First-principles data

## third transition state in the aqueous cleavage of the Si-P bond of SiF3-PH2 (a cluster model of phosphorus-doped silicon) by HF, 3 further explicit waters, etchant at 1 mol/L, associative path; at this point: Si-O forms
ωB97M-V/SMD//B3LYP-D4 results
Wiberg bond order between the central Si and the leaving P: 0.57
IAO charge on the central Si atom: 1.95 e
IAO partial charge of the leaving phosphorus atom: 0.29 e
Si-O WBO (bond being formed): 0.03